{"formula": "h-boron nitride", "sg": "P6_3/mmc", "case": "under uniaxial strain of -0.8% in the [1-100] direction", "xc": "rev-vdW-DF2", "strain energy [meV per atom]": 1.573, "longitudinal stress in uniaxial tension (+) or compression (−) [GPa]": -6.802}
{"formula": "orthorhombic Fe3Co2Ni7", "sg": "Pmmm", "case": "under biaxial strain of -3% in the (001) plane", "xc": "EAM (force field)", "strain energy [meV per atom]": 11.06, "average in-plane stress (tensile positive) [GPa]": -5.768}